Task: estimate the r²SCAN result for Hf2Rh3Ga (P-3m1).
Answer: ħω_p (intraband, unscreened) 3.36 eV, lowest plasmon frequency 14.97 eV, solar absorptance of an opaque sample 51 %, fraction of daylight transmitted by a 10-nm-thick film 39 %, hyperbolic bandwidth 0.00 eV and mean imaginary dielectric constant ε₂ due to interband transitions at wavelengths of 800 to 2500 nm 24

Task: estimate the r²SCAN+U result for manganese rhenium fluoride (MnReF₆) (R3̄, rhombohedral).
Answer: Curie point temperature 106 K, mean-field estimate of the ordering temperature 147 K, Θ_CW -135 K, bandwidth of the spin-wave dispersion 26 meV, stiffness constant D in the magnon dispersion E = Dq² 183 meV Å² and exchange stiffness 1.3 pJ/m

Task: estimate the r²SCAN result for In6Sn8S19 (P1).
Answer: calculated minimum direct band gap with spin-orbit coupling 0.66 eV

Q: What does r²SCAN give for cesium lanthanum molybdenum oxide (CsLaMo₂O₈) (P3̄m1, trigonal)?
A: The shortest Mo–O bond length is 1.72 Å, the shortest La–O bond length is 2.40 Å and the shortest Cs–O bond length is 3.26 Å.

Task: estimate the r²SCAN result for ZnSc₂(SeO₃)₄ (Pc, monoclinic).
Answer: electron occupation of the 2p subshell per oxygen atom 4.9 and DOS-weighted average of E − E_VBM over occupied O 2p states -2.65 eV

Q: What does r²SCAN give for LiCd₄Ge₅O₁₄(OH) (P1̄, triclinic)?
A: The modulus of rigidity is 35.8 GPa, the elastic modulus is 94.7 GPa, the transverse contraction ratio is 0.32, the theoretical density is 5.32 g cm⁻³, the modulus of hydrostatic compression is 86.6 GPa and the universal elastic anisotropy index is 0.61.

Task: estimate the r²SCAN+rVV10 shifted to the HSE06 gap result for C₈H₁₆F₄O₂Te (P1̄, triclinic).
Answer: threshold energy for direct absorption of 1 per micrometer 5.92 eV, calculated absorption edge offset above E_g 0.10 eV, threshold energy for direct absorption of 10 per micrometer 5.97 eV, absorption coefficient at 589 nm from direct transitions 0.00 per μm and η_max of an ideal 0.5 μm thick solar cell (direct transitions only) 0.0 %

Q: What does r²SCAN give for hafnium niobium nitride (HfNbN₂) (Pbcm, orthorhombic)?
A: The real permittivity ε′ at 633 nm is 10 and the absorptive part ε_2 of the complex permittivity for 633 nm light is 11.

Q: What does r²SCAN give for Mg3IrAg (Cmcm)?
A: The Drude plasma frequency is 5.25 eV, the RMS Fermi velocity is 7.32 ×10⁵ m/s, the λ × ρ_0 is 14.0 ×10⁻¹⁶ Ω m², the min. plasma freq. is 4.51 eV, the Drude plasma energy (maximum over directions) is 5.61 eV and the ρ_0λ along the best axis is 11.9 ×10⁻¹⁶ Ω m².

Q: What does r²SCAN+rVV10 give for C11H13CuN5O4 (P-1)?
A: The single-crystal elastic constant C11 is 51.9 GPa, the single-crystal elastic constant C12 is 13.8 GPa, the single-crystal elastic constant C13 is 14.9 GPa, the single-crystal elastic constant C22 is 28.7 GPa, the single-crystal elastic constant C23 is 16.3 GPa and the single-crystal elastic constant C33 is 21.7 GPa.

Q: What does r²SCAN give for Y₃PtAg₂In₃ intermetallic (P6̄2m, hexagonal)?
A: The EFG V_zz (Y) is -1.19 ×10²¹ V/m², the η_Q(Y) is 0.77, the EFG V_zz (Ag) is 9.38 ×10²¹ V/m², the η_Q(Ag) is 0.00, the EFG V_zz (In) is -5.27 ×10²¹ V/m² and the η_Q(In) is 0.25.

Task: estimate the r²SCAN+rVV10 result for cesium thulium bismuth selenide (Cs₃Tm₂BiSe₆) (C2/m, monoclinic).
Answer: electron occupation of the 4p subshell per selenium atom 4.9 and DOS-weighted average of E − E_VBM over occupied Se 4p states -1.50 eV